Calculated properties

Crystal; System; Theory; Remark; O 1s binding energy shift in the initial-state approximation, relative to the O mean in the pristine film [eV]; Initial-state O 1s core-level binding energy shift relative to the same atom in the defect-free structure [eV]
amorphous In-Ga-Zn oxide (In:Ga:Zn = 2:2:1); "O atom (bonded to 1 In, 1 Ga and 1 Zn; 1.69 Å from the defect) at interstitial H (charge +1; as a hydroxyl; nearest metals Ga at 2.3 Å, Ga at 2.5 Å, Zn at 2.6 Å, In at 2.7 Å and Zn at 3.2 Å)"; r2SCAN; "not checked against measurements; a learned potential made the glass; without the cell's charged background, about 0.2 eV higher per unit of positive charge; with the core hole its sign may differ"; 0.55; 0.66
a-In-Zn-O (cation ratio In:Zn = 1:3); "O atom (bonded to 4 Zn; 3.89 Å from the defect) at an O vacancy (charge 0; the missing O was bonded to 2 In and 2 Zn; nearest metals In at 1.7 Å, Zn at 2.3 Å, In at 2.5 Å, Zn at 2.6 Å and Zn at 3.1 Å)"; r2SCAN; "not checked against measurements; a learned potential made the glass; it may ionize in a larger cell; includes a lasting rearrangement of the glass; with the core hole its sign may differ"; -0.38; -0.22
amorphous phase of In-Ga-Zn-O with 5:1:6 cation stoichiometry; "O atom (bonded to 2 In and 2 Zn; 3.17 Å from the defect) at an O vacancy holding one H (charge +1; as H on metal; the missing O was bonded to 2 In and 2 Zn; nearest metals Zn at 2.2 Å, In at 2.2 Å, Zn at 2.6 Å, Zn at 2.6 Å and In at 2.7 Å)"; r2SCAN; "not checked against measurements; a learned potential made the glass; without the cell's charged background, about 0.2 eV higher per unit of positive charge; with the core hole its sign may differ"; 0.34; 0.13
amorphous InGaZnO4 quenched at 270 K/ps; "O atom (bonded to 2 In, 1 Ga and 1 Zn; 3.64 Å from the defect) (the higher in shift of 2 such) at interstitial H (charge -1; as a hydroxyl; nearest metals Zn at 2.5 Å, Ga at 2.8 Å, In at 2.9 Å, Zn at 3.0 Å and Ga at 3.1 Å)"; r2SCAN; "not checked against measurements; a learned potential made the glass; metals trap two of the electrons, and in HSE06 such forms are almost never as stable as charge +1; includes a lasting rearrangement of the glass; without the cell's charged background, about 0.2 eV higher per unit of positive charge; with the core hole its sign may differ"; 0.04; 0.07
amorphous phase of In-Ga-Zn-O with 3:1:1 cation stoichiometry; "O atom (neighbours Ga at 1.84 Å (which has 5 O), Zn at 1.97 Å (5 O), In at 2.17 Å (6 O), In at 2.20 Å (4 O); 3.68 Å from the defect) at an O vacancy holding one H (charge -1; as H on metal; the missing O was bonded to 3 In; nearest metals In at 1.8 Å, In at 1.9 Å, In at 2.1 Å, Ga at 3.5 Å and In at 3.7 Å)"; r2SCAN; "not checked against measurements; a learned potential made the glass; it may ionize in a larger cell; metals trap two of the electrons, and in HSE06 such forms are almost never as stable as charge +1; without the cell's charged background, about 0.2 eV higher per unit of positive charge; with the core hole its sign may differ"; -0.09; -0.53
a-Ga-Zn-O (cation ratio Ga:Zn = 1:1); "O atom (bonded to 2 Ga and 1 Zn; 2.99 Å from the defect) at interstitial H (charge -1; as a hydroxyl; nearest metals Ga at 2.5 Å, Ga at 2.5 Å, Zn at 2.5 Å, Zn at 2.6 Å and Zn at 2.8 Å)"; r2SCAN; "not checked against measurements; a learned potential made the glass; metals trap two of the electrons, and in HSE06 such forms are almost never as stable as charge +1; without the cell's charged background, about 0.2 eV higher per unit of positive charge; with the core hole its sign may differ"; 0.16; -0.23
amorphous phase of In-Ga-Zn-O with 2:1:3 cation stoichiometry; "O atom (bonded to 4 Zn; 2.68 Å from the defect) at interstitial H (charge -1; as H on metal; nearest metals Ga at 1.7 Å, Zn at 2.0 Å, Zn at 2.4 Å, Zn at 2.8 Å and Zn at 3.2 Å)"; r2SCAN; "not checked against measurements; a learned potential made the glass; usually not the lowest form at this charge; without the cell's charged background, about 0.2 eV higher per unit of positive charge; with the core hole its sign may differ"; -0.23; -0.21
In2O3 (amorphous); "O atom (bonded to 3 In; to 4 In without the defect; 3.58 Å from the defect) at an O vacancy holding one H (charge -1; as H on metal; the missing O was bonded to 3 In; nearest metals In at 1.8 Å, In at 1.9 Å, In at 2.2 Å, In at 3.5 Å and In at 3.5 Å)"; r2SCAN; "not checked against measurements; a learned potential made the glass; it may ionize in a larger cell; metals trap two of the electrons, and in HSE06 such forms are almost never as stable as charge +1; without the cell's charged background, about 0.2 eV higher per unit of positive charge; with the core hole its sign may differ"; -0.20; -0.26